DFT results

Compound	Case	Method	min. Hf-Br bond distance [Å]	Largest bonded Hf–Br distance [Å]	Shortest Hf(adsorbate)–O(surface) bond length [Å]	Longest Hf–O bond length to the surface [Å]	Vertical offset Δz from the highest non-H atom of the pre-adsorption surface [Å]
SiO$_2$(101) (α-cristobalite, single SiOH: 4.9 nm⁻²)	Hf atom (bonded to 4 Br, and to 2 O of the surface) of intact adsorbed HfBr4, 0.61 nm⁻² coverage	r2SCAN+rVV10	2.46	2.59	2.26	2.47	1.6